Computed values

Task: estimate the DFT-PBE result for PbRu3O8 in Cmmm (-1.5% biaxial strain in the (001) plane, other dimensions held).
Answer: mean nearest-neighbor separation 1.965 Å, shortest Ru–neighbor distance in the first coordination shell 1.915 Å and first-shell Ru bond distance (max.) 2.012 Å

Task: estimate the DFT (r2SCAN) result for B1 In1 N3 Sc1 in P-3m1 (remark: doubtful).
Answer: mean nearest-neighbor separation 1.741 Å

Q: What does DFT-PBEsol give for ordered Ta$_{0.5}$Nb$_{0.5}$C in P4/mmm (+1.5% biaxial strain in the (110) plane, other dimensions held)?
A: The mean nearest-neighbor separation is 2.222 Å, the shortest C–neighbor distance in the first coordination shell is 2.222 Å and the first-shell C bond distance (max.) is 2.255 Å.

Task: estimate the DFT (r2SCAN) result for Br3 Cs2 I3 Zr1 in R3m (+3% biaxial strain in the (0001) plane, other dimensions held).
Answer: mean nearest-neighbor separation 3.032 Å, shortest I–neighbor distance in the first coordination shell 2.904 Å and first-shell I bond distance (max.) 2.904 Å

Q: What does DFT-PBEsol give for Cr2 K3 Na1 O8 in P-3m1 (+2% biaxial strain in the (10-10) plane, other dimensions held)?
A: The mean nearest-neighbor separation is 1.928 Å, the shortest Cr–neighbor distance in the first coordination shell is 1.630 Å and the first-shell Cr bond distance (max.) is 1.657 Å.

Task: estimate the rev-vdW-DF2 result for Al4P3 in R-3m (on the lattice of Sn4P3).
Answer: mean nearest-neighbor separation 2.462 Å and Al-site bond distance averaged over the first neighbor shell 2.647 Å

Task: estimate the DFT (r2SCAN) result for PbGe7 in Pmm2 (+3% shear strain between [100] and [010]).
Answer: mean nearest-neighbor separation 2.493 Å, shortest Ge–neighbor distance in the first coordination shell 2.448 Å and first-shell Ge bond distance (max.) 2.691 Å

Task: estimate the DFT-PBEsol result for AuSn4 in Ccce (on the lattice of NiSn4).
Answer: mean nearest-neighbor separation 2.765 Å and mean distance between the gold site and the 8 closest atoms 2.789 Å

Q: What does DFT-PBE give for ordered Ga$_{0.6}$Al$_{0.4}$N in I-4m2 (+2% uniaxial strain along [100], other dimensions held)?
A: The mean nearest-neighbor separation is 1.947 Å, the shortest Al–neighbor distance in the first coordination shell is 1.917 Å and the first-shell Al bond distance (max.) is 1.938 Å.

Q: What does DFT (r2SCAN) give for GaAlSb2 in Cm (+1.12% shear strain between [100] and [010])?
A: The mean nearest-neighbor separation is 2.802 Å, the shortest Sb–neighbor distance in the first coordination shell is 2.784 Å and the first-shell Sb bond distance (max.) is 3.488 Å.

Task: estimate the DFT-PBEsol result for a freestanding sheet of Hf1 S8 Sn3 (+1% biaxial strain in its plane).
Answer: mean nearest-neighbor separation 2.564 Å, thickness t measured between outermost atomic centres 2.919 Å, shortest Hf–neighbor distance in the first coordination shell 2.560 Å and first-shell Hf bond distance (max.) 2.560 Å

Task: estimate the DFT-PBE result for ordered SnSe$_{0.5}$Te$_{0.5}$ in R-3m (+4.5% shear strain between [1-100] and [0001]).
Answer: mean nearest-neighbor separation 3.014 Å, shortest Te–neighbor distance in the first coordination shell 3.127 Å and first-shell Te bond distance (max.) 3.215 Å

Task: estimate the rev-vdW-DF2 result for ordered Sn$_{0.5}$Ge$_{0.5}$S in Pmn2$_{1}$ (on the lattice of SnGeSe2).
Answer: mean nearest-neighbor separation 2.540 Å and mean distance between the sulfur site and the 3 closest atoms 2.601 Å

Q: What does DFT-PBE give for a freestanding sheet of Al1 Cl3 (+1% biaxial strain in its plane)?
A: The mean nearest-neighbor separation is 2.354 Å, the thickness t measured between outermost atomic centres is 2.671 Å, the shortest Cl–neighbor distance in the first coordination shell is 2.354 Å and the first-shell Cl bond distance (max.) is 2.354 Å.

Task: estimate the DFT-PBE result for LiSbTi2S6 in R3 (+1.5% uniaxial strain along [0001], other dimensions held).
Answer: mean nearest-neighbor separation 2.434 Å, shortest S–neighbor distance in the first coordination shell 2.373 Å and first-shell S bond distance (max.) 2.826 Å

Task: estimate the DFT-PBEsol result for YC3O6H3 in R3m (on the lattice of NdC3O6H3).
Answer: mean nearest-neighbor separation 1.285 Å and mean distance between the yttrium site and the 9 closest atoms 2.491 Å

Q: What does DFT-PBEsol give for Ba3ZrRu2O9 in P63/mmc (-3.6% biaxial strain in the (0001) plane, other dimensions held)?
A: The mean nearest-neighbor separation is 2.120 Å, the shortest O–neighbor distance in the first coordination shell is 1.936 Å and the first-shell O bond distance (max.) is 2.032 Å.

Task: estimate the DFT-PBE result for wolframite InNbO$_{4}$ (+3.6% shear strain between [001] and [010]).
Answer: mean nearest-neighbor separation 1.965 Å, shortest O–neighbor distance in the first coordination shell 1.894 Å and first-shell O bond distance (max.) 2.204 Å

Q: What does PBE+D3(BJ) give for TaW3Se5Te3 in Pm (+1.5% uniaxial strain along [100], other dimensions held) (remark: doubtful: the cell may not be fully relaxed)?
A: The mean nearest-neighbor separation is 2.599 Å, the shortest Te–neighbor distance in the first coordination shell is 2.724 Å and the first-shell Te bond distance (max.) is 2.779 Å.

Task: estimate the DFT-PBEsol result for HfZrSnSiO8 in Pmmm (+4.5% shear strain between [010] and [100]).
Answer: mean nearest-neighbor separation 1.961 Å, shortest Zr–neighbor distance in the first coordination shell 2.038 Å and first-shell Zr bond distance (max.) 2.160 Å

Q: What does DFT-PBEsol give for Mo1 Nb1 Si6 Ta1 in P2 (+2% uniaxial strain along [001], other dimensions held)?
A: The mean nearest-neighbor separation is 2.556 Å, the shortest Si–neighbor distance in the first coordination shell is 2.538 Å and the first-shell Si bond distance (max.) is 3.318 Å.

Task: estimate the DFT-PBE result for beta-NiAl (+1% biaxial strain in the (001) plane, other dimensions held).
Answer: mean nearest-neighbor separation 2.522 Å, shortest Al–neighbor distance in the first coordination shell 2.522 Å and first-shell Al bond distance (max.) 2.522 Å

Task: estimate the DFT-PBEsol result for Ba1 O3 Zr1 in Cmmm (on the lattice of PbZrO3).
Answer: mean nearest-neighbor separation 2.248 Å and mean distance between the barium site and the 5 closest atoms 2.935 Å

Q: What does DFT-PBEsol give for Ba1 O6 Sr1 Zr2 in Amm2 (+2.4% uniaxial strain along [001], other dimensions held)?
A: The mean nearest-neighbor separation is 2.197 Å, the shortest Zr–neighbor distance in the first coordination shell is 2.057 Å and the first-shell Zr bond distance (max.) is 2.159 Å.

Task: estimate the DFT (r2SCAN) result for O6 Pb1 Sr1 Ti2 in Pmm2 (+4.5% shear strain between [001] and [100]).
Answer: mean nearest-neighbor separation 1.999 Å, shortest O–neighbor distance in the first coordination shell 1.799 Å and first-shell O bond distance (max.) 2.035 Å

Q: What does DFT-PBE give for orthorhombic NiSi in Pnma (+2.25% shear strain between [100] and [001])?
A: The mean nearest-neighbor separation is 2.288 Å, the shortest Ni–neighbor distance in the first coordination shell is 2.268 Å and the first-shell Ni bond distance (max.) is 2.715 Å.

Task: estimate the DFT-PBE result for In in I4/mmm (+3% biaxial strain in the (001) plane, other dimensions held).
Answer: mean nearest-neighbor separation 3.415 Å

Q: What does DFT (r2SCAN) give for C1 Si3 Sn2 in P3m1 (+4.5% biaxial strain in the (0001) plane, other dimensions held)?
A: The mean nearest-neighbor separation is 2.255 Å, the shortest C–neighbor distance in the first coordination shell is 1.904 Å and the first-shell C bond distance (max.) is 1.904 Å.

Task: estimate the DFT-PBE result for Bi2 Y1 in Cmce (+5.4% shear strain between [001] and [100]).
Answer: mean nearest-neighbor separation 3.188 Å, shortest Y–neighbor distance in the first coordination shell 3.232 Å and first-shell Y bond distance (max.) 3.505 Å

Q: What does DFT-PBE give for Cd1 Ga2 Te4 in I-4 (on the lattice of CdIn2Te4)?
A: The mean nearest-neighbor separation is 2.751 Å and the mean distance between the gallium site and the 4 closest atoms is 2.722 Å.

Q: What does DFT-PBE give for ZrW2 in Fd-3m (+2.25% biaxial strain in the (001) plane, other dimensions held)?
A: The mean nearest-neighbor separation is 2.885 Å, the shortest W–neighbor distance in the first coordination shell is 2.735 Å and the first-shell W bond distance (max.) is 2.765 Å.

Q: What does DFT-PBE give for a freestanding sheet of Pb1 Se1?
A: The mean nearest-neighbor separation is 2.828 Å, the thickness t measured between outermost atomic centres is 2.889 Å, the unit cell dimension a is 4.409 Å and the mean distance between the lead site and the 5 closest atoms is 3.060 Å.